First-principles data

Compound & Space group & Method & Remark & Result \\
\hline
In$_3$TeSe$_2$ & P6$_3$cm, no. 185 & HSE06 hybrid DFT & - & calculated bandgap energy 0.91 eV \\
MoTaO$_5$ & C2/m, no. 12 & r2SCAN+U & - & shear elastic modulus 51 GPa; Young's modulus (Y) 139 GPa \\
V$_{16}$Zn$_7$EuO$_{48}$ & C2/m, no. 12 & r2SCAN meta-GGA & the magnetic order is undecided & total magnetic moment per atom 0.10 Bohr magnetons per atom \\
CaNi2O2 & I41/amd & r2SCAN meta-GGA & - & total magnetic moment per atom 0.40 Bohr magnetons per atom \\
Ga$_8$BeMg$_3$Te$_{16}$ & P$\bar{4}$, no. 81 & r2SCAN meta-GGA & - & crystal density 5.02 g/cm³; signed distance to the hull of all other phases (positive above) 10 meV/atom; cohesive energy E$_c$ 2.97 eV/atom \\
Na2CaPd2 & Immm & r2SCAN meta-GGA & - & crystal density 4.32 g/cm³; cohesive energy E$_c$ 2.76 eV/atom; DOS at the Fermi level 0.281 per eV per atom \\
AlIn$_2$P$_3$ & I$\bar{4}$m2, no. 119 & r2SCAN meta-GGA & - & mean atomic volume 23.9 Å3/atom \\
WSc$_4$C$_4$Te & R$\bar{3}$m, no. 166 & r2SCAN meta-GGA & - & shear elastic modulus 84 GPa; Young's modulus (Y) 213 GPa \\
Cs2Hg3C22 & P2/m & r2SCAN meta-GGA & - & crystal density 4.90 g/cm³; signed distance to the hull of all other phases (positive above) 28 meV/atom; cohesive energy E$_c$ 6.35 eV/atom; DOS at the Fermi level 0.18 per eV per atom \\
(001) SnTe$_3$ surface & P4/mmm, no. 123 & r2SCAN meta-GGA & - & r2SCAN molecular adsorption energy of H$_2$O -0.29 eV \\
(001) α-VO$_5$S surface & - & r2SCAN+U+rVV10 & - & surface energy γ 0.31 J/m^2 \\
PtCa & Cmcm, no. 63 & r2SCAN meta-GGA & - & formation energy from the elements -0.94 eV/atom \\
GeSi$_2$O$_6$ & Pnma, no. 62 & r2SCAN meta-GGA & - & mean atomic volume 8.5 Å3/atom \\
(103) BePdNi surface & P4/nmm, no. 129 & r2SCAN+rVV10 & - & surface energy γ 2.28 J/m^2 \\
CsBa$_7$Ir$_{12}$O$_{38}$ & P1, no. 1 & r2SCAN meta-GGA & - & formation energy from the elements -1.50 eV/atom \\
GaNi$_2$Sb & Pmn2$_1$, no. 31 & r2SCAN+rVV10 & - & crystal density 8.63 g/cm³; cohesive energy E$_c$ 4.15 eV/atom; DOS at the Fermi level 0.307 per eV per atom \\
ordered In$_2$Se$_{2.5}$S$_{0.5}$ & C2/m, no. 12 & r2SCANh & - & total magnetic moment per atom 0.00 Bohr magnetons per atom \\
(110) TaRu$_2$O$_6$ surface & P4$_2$/mnm, no. 136 & r2SCAN meta-GGA & - & surface energy γ 1.19 J/m^2 \\
Al$_7$Ga$_2$Fe$_{35}$Si$_{26}$ & R$\bar{3}$, no. 148 & r2SCAN, with the LDA for the positron & - & perfect-crystal positron annihilation lifetime 92 ps \\
hexagonal GaInO$_3$ & - & r2SCAN meta-GGA & - & shear elastic modulus 83 GPa; Young's modulus (Y) 219 GPa \\
Mo3TeS5 & Cmc21 & r2SCAN+rVV10 & - & bulk modulus B$_0$ 51 GPa \\
K2Li4O3 & I4/mmm & optB86b-vdW & - & total magnetic moment per atom 0.00 Bohr magnetons per atom \\
(001) ThMnBi$_{25}$PbTe$_7$Se$_{11}$S$_3$ surface & P1, no. 1 & PET-MAD & - & non-dissociative H$_2$O adsorption energy for structures optimised and evaluated with a machine-learning interatomic potential -0.12 eV \\
Sc$_6$CsTe$_8$ & P2/m, no. 10 & r2SCAN meta-GGA & the magnetic order is undecided & total magnetic moment per atom 0.00 Bohr magnetons per atom \\